HfCl4 adsorbed on a full inhibitor layer of butylphosphonic acid (bound by BuPO3H2 + H* → PC4H10O3* + H2; 5.1 per nm²), less one molecule per cell, on Si(100) (2×1) reconstructed surface with every dimer atom capped by one H (surface cell area 1.18 nm², p = 10 Pa) was studied in transition-state theory on r2SCAN+rVV10 (remark: not checked against measurements; with estimated vibrations), where its log10(equilibrium coverage) of the molecularly adsorbed species at 250 °C, as a fraction of sites and with reactions neglected equals -3.8.
Within LAK on r2SCAN geometries, an O atom (bonded to 1 In and 2 Ga; 2.75 Å from the defect) at an O vacancy (charge +2; the missing O was bonded to 3 In and 1 Ga; nearest metals Ga at 2.1 Å, In at 2.3 Å, In at 2.6 Å, In at 2.6 Å and Ga at 3.3 Å) in low-density amorphous structure of InGaZnO4 at 5.53 grams per cubic centimetre (remark: such values missed their lab check; a learned potential made the glass; includes a lasting rearrangement of the glass) is found to have an electric quadrupole coupling constant C_Q of the O-17 nucleus of 5.20 MHz.
Within r2SCAN+rVV10, one Ir atom on free-standing monolayer h-BN with a single B vacancy (where it lands, in a periodic sheet of 71 atoms) is found to have an E_HOMO vs. vacuum level on the side with the atom of -4.97 eV and an energy of the lowest unoccupied state referenced to the atom-side vacuum level of -2.63 eV.
Within HSE06 on r2SCAN+rVV10 geometries, non-polar orthorhombic (Pbcn) HfO2 (clamped to the polar phase's (111) plane at +3% biaxial strain, in its own lowest orientation) (remark: not checked against measurements) is found to have a calculated band gap Eg of 6.47 eV.
A Ga atom (bonded to 4 O; 2.88 Å from the defect) at interstitial H (charge -1; as H on metal; nearest metals Ga at 1.6 Å, Ga at 2.4 Å, Ga at 2.6 Å, Ga at 2.9 Å and Ga at 2.9 Å) in a-Ga2O3 was studied in HSE06 on r2SCAN geometries (remark: such values missed their lab check; a learned potential made the glass; the structure isn't a minimum in HSE06; usually not the lowest form at this charge), where its ⁷¹Ga quadrupolar coupling constant C_Q equals -22.3 MHz.
Within B3LYP-D4/C-PCM, the eighth transition state in the aqueous cleavage of the Si-N bond of Si(NH2)3-NHSi(NH2)3 (a cluster model of silicon nitride) by HF with H3O⁺ (3 further explicit waters, etchant at 1 mol/L, its parts already together, associative path; at this point: Si-N breaks) is found to have a d(Si–N) for the bond to the leaving group of 2.674 Å and a magnitude of the imaginary wavenumber of 74 cm⁻¹.
Be-doped rock-salt MgO (2 Be replacing Mg in 16 formula units) ((001) layer, ε_biaxial = +1%, one quasi-random configuration, SG P1, pseudocubic setting with a ≤ b) was studied in LDA (remark: not checked against measurements; includes local shifts around the defects), where its site-averaged Mg polar displacement δa equals 0.028 Å, its average Mg polar off-centering along b equals 0.013 Å, its mean Mg polar displacement along the c axis equals 0.023 Å and its ionic polarisation using formal charges equals 19.2 μC/cm².
Within PBEsol + Kubo-Greenwood, randomly distributed substitutional Al on Au sites in monoclinic AlAu (P21/m, No. 11) (mean over directions with stationary atoms, defect-to-lattice-site ratio 6.0:100, or 12% of the gold positions) (remark: not checked against measurements; the perfect host distorts too; a cell changed shape, which a film might not allow) is found to have a residual resistivity ρ0 of 30.0 micro-ohm cm and a residual resistivity per unit defect concentration of 5.0 μΩ cm per % of sites.
The aluminum–fluorine complex (Al(Ga)–F(i)) in GaN (charge -1, atom: F with 1 Al at 1.81 Å, 2 Ga at 2.00 to 2.01 Å and 3 N at 2.27 to 2.34 Å, part of the defect) was studied in HSE06 ΔSCF on r2SCAN geometries (remark: such values missed their lab check, which had only other elements), where its F 1s BE shift referenced to the fluorine-on-nitrogen defect with charge +2 equals -3.19 eV.
A C atom (in C4F5; bonded to 3 C) of reacted hexafluorobutadiene (split into C5H3F5 (with CH3 from the slab, with no bond to the surface) and F (on Si)) on amorphous SiO2 with 4.1 Si-CH3 groups/nm² (adsorbed at an areal density of 0.69/nm²) was studied in r2SCAN ΔSCF on r2SCAN+rVV10 geometries (remark: not checked against measurements; one small patch, and a learned potential made the glass; other products may be lower), where its core-level C 1s binding-energy shift (relative to C bonded to 2 C and F in gaseous C4F6) equals -2.71 eV, its initial-state part of the C 1s shift (relative to C bonded to 2 C and F in gaseous C4F6) equals -1.74 eV and its final-state (screening) part of the C 1s shift (relative to C bonded to 2 C and F in gaseous C4F6) equals -0.97 eV.
Within PBEsol, Al-substituted polar orthorhombic HfO2 with Al on 6.25% of cation sites and 1.56% of the O sites vacant to compensate it (Hf30Al2O63 SQS (one configuration), (001) film, in-plane strain -1% biaxial, single domain, long axis labelled 1, polarization axis labelled 3 with its sense taken from the fluorite parent) (remark: not checked against measurements) is found to have a C11 of 375 GPa, a C22 of 394 GPa, a C33 of 409 GPa, a C23 of 141 GPa, a C13 of 116 GPa and a C12 of 161 GPa.
gaseous [BMe2(OH)]2 was studied in PBE0-D3(BJ), where its r(M···M) between the two central atoms equals 4.443 Å.